DFT results

1. Li4Ca2Si2S3 (space group R-3m): r2SCAN formation energy -1.35 eV/atom
2. HgCdAs4O12 (space group C2/m): r2SCAN+rVV10 formation energy -1.33 eV/atom
3. Ca4(CN2)N2 (space group P2/m): HSE06 formation energy -0.81 eV/atom
4. Ca3TeO6 (space group R-3): r2SCAN+rVV10 formation energy -2.69 eV/atom
5. Sr3PbTeSe3 (space group Pm-3m): r2SCAN+rVV10 formation energy -1.83 eV/atom
6. Sc2Mg2Zr2Nb4CuAl9 (space group R-3m): PBEsol formation energy -0.34 eV/atom
7. Mg-Be-Al compound Mg14BeAl (space group P4/mmm): r2SCAN formation energy 0.09 eV/atom
8. PtSnSi22O48 (space group C2/m): r2SCAN0 formation energy -2.79 eV/atom
9. La-Co compound LaCo2 (space group P6/mmm): r2SCAN formation energy 0.01 eV/atom
10. Li2Cu4Cd4ZnIn4GeSe16 (space group Pmm2): r2SCAN+rVV10 formation energy -0.64 eV/atom
11. Rh-Ag-Hg-Sn compound RhAgHgSn (space group F-43m): r2SCAN+rVV10 formation energy 0.00 eV/atom
12. molybdenum oxide (MoO3) (space group P2/c): r2SCAN+U formation energy -1.90 eV/atom [experiment: MoO3 (Pnma): formation enthalpy = -180 kcal/mol]
13. Mo3Se3I (space group R-3): r2SCAN formation energy -0.59 eV/atom
14. Sr4BiSe2I (space group I4/mmm): HSEsol formation energy -1.79 eV/atom
15. MgTiTeO6 (space group P312): r2SCAN formation energy -2.28 eV/atom
16. Y2Ni7Pt48Zn7 (space group Fm-3m): r2SCAN formation energy -0.31 eV/atom